First-principles data

When rock-salt HfN (#225) (at 8 GPa) is calculated with PBEsol+SOC, the D(E) averaged from about 0.2 eV below to about 0.2 eV above EF is 0.288 states/eV per atom and the average band velocity magnitude at EF is 11.12 10⁵ m/s. We ran r2SCAN+rVV10 on TiMoSi4 (F222) and found that its D(E) averaged from about 0.2 eV below to about 0.2 eV above EF is 0.315 states/eV per atom. When CePtIn (#189) (+1% biaxial strain in the (0001) plane) is calculated with LDA, the D(E) averaged from about 0.2 eV below to about 0.2 eV above EF is 1.572 states/eV per atom, the E(ε) − E(0) is 1.509 meV/atom and the mean biaxial stress (tension positive) is 0.936 GPa. We ran PBEsol on PdGe (P213) and found that its D(E) averaged from about 0.2 eV below to about 0.2 eV above EF is 0.316 states/eV per atom. We ran revPBE on In₂O (#224) and found that its D(E) averaged from about 0.2 eV below to about 0.2 eV above EF is 0.551 states/eV per atom. We ran PBEsol on Au₃Br₂I (#139) and found that its D(E) averaged from about 0.2 eV below to about 0.2 eV above EF is 0.405 states/eV per atom. We ran LDA on BiVTe4 (P2/m) and found that its D(E) averaged from about 0.2 eV below to about 0.2 eV above EF is 0.623 states/eV per atom, its spin polarisation of the electronic states near the Fermi level is 34.91 % and its largest atomic spin magnetic moment is 0.824 μB. When AlMo (Cmmm) is calculated with rev-vdW-DF2, the D(E) averaged from about 0.2 eV below to about 0.2 eV above EF is 0.456 states/eV per atom. When ZrPtSi₄ (#38) (at 3 GPa) is calculated with WC, the D(E) averaged from about 0.2 eV below to about 0.2 eV above EF is 0.461 states/eV per atom. When Zr4CN3 (Pm-3m) (at 7.5 GPa) is calculated with PBEsol, the D(E) averaged from about 0.2 eV below to about 0.2 eV above EF is 0.283 states/eV per atom, the Hill shear modulus is 187.1 GPa, the Young's modulus (Voigt–Reuss–Hill average) is 463.1 GPa, the C11 is 647.9 GPa, the C12 is 116.8 GPa and the C44 is 147.6 GPa. When WMo3 (Pmma) (+3.6% uniaxial strain along [001]) is calculated with PBEsol, the D(E) averaged from about 0.2 eV below to about 0.2 eV above EF is 0.593 states/eV per atom, the E(ε) − E(0) is 19.55 meV/atom and the uniaxial stress (tension positive) is 11.87 GPa. When Hf₂Zr₂CN₃ (#160) (+3% uniaxial strain along [0001]) is calculated with LDA, the D(E) averaged from about 0.2 eV below to about 0.2 eV above EF is 0.275 states/eV per atom. We ran LAK on TiVO₄ (#119) (at 16 GPa) and found that its D(E) averaged from about 0.2 eV below to about 0.2 eV above EF is 0.365 states/eV per atom, its spin polarisation of the electronic states near the Fermi level is 98.84 % and its largest atomic spin magnetic moment is 0.979 μB. We ran PBEsol on a sheet of ZrSnSe4 (+1% uniaxial strain in its plane, at right angles to a shortest lattice vector) and found that its D(E) averaged from about 0.2 eV below to about 0.2 eV above EF is 0.197 states/eV per atom, its E(ε) − E(0) is 0.583 meV/atom and its uniaxial membrane stress (negative in compression) is 0.508 N/m. We ran PBE+D3(BJ) on TaMoS₄ (#187) (+1.5% biaxial strain in the (0001) plane) and found that its D(E) averaged from about 0.2 eV below to about 0.2 eV above EF is 0.396 states/eV per atom, its E(ε) − E(0) is 6.326 meV/atom and its mean biaxial stress (tension positive) is 3.880 GPa. We ran r2SCAN+rVV10 on CrZrCN (R3m) (remark: not the ground state) and found that its D(E) averaged from about 0.2 eV below to about 0.2 eV above EF is 0.248 states/eV per atom, its average band velocity magnitude at EF is 4.078 10⁵ m/s, its spin polarisation of the electronic states near the Fermi level is 52.67 % and its largest atomic spin magnetic moment is 2.764 μB.